DFT results

Q: What does rev-vdW-DF2 give for the reaction MoCp(NO)* → Mo(NO)* + (Cp)* on Mo(321) (remark: this method puts whole depositions too far uphill; a ligand is bound by another atom than usual)?
A: The reaction energy at infinite separation of the adsorbed species is -0.23 eV.